wurtzite AlN [P63mc], Li on Al's site, charge 0, spin 1, about Cs symmetry, nucleus: Al with 4 N at 1.87 to 1.91 Å, 1.89 Å from the atom with the most spin, mean of 2 alike
functional: HSE06
²⁷Al CQ: 5.22 MHz
quadrupole asymmetry parameter: 0.44
Voronoi spin population of the atom: -0.003 electrons
s-orbital spin population in the atom's PAW sphere: -0.003 electrons
p-orbital spin population in the atom's PAW sphere: -0.005 electrons
atomic d spin population ρd (PAW sphere): 0.003 electrons

alpha-Al2O3 [R-3c], C on Al's site next to Zn on Al's site, charge +3, spin 3/2, about C3 symmetry, nucleus: Al with 6 O at 1.81 to 2.03 Å, 1.93 Å from the atom with the most spin, mean of 3 alike
functional: HSE06
remark: a state with opposed spins is lower; the ground state is unsure
²⁷Al CQ: 4.80 MHz
quadrupole asymmetry parameter: 0.79
Voronoi spin population of the atom: -0.007 electrons
s-orbital spin population in the atom's PAW sphere: -0.003 electrons
p-orbital spin population in the atom's PAW sphere: -0.004 electrons
atomic d spin population ρd (PAW sphere): -0.001 electrons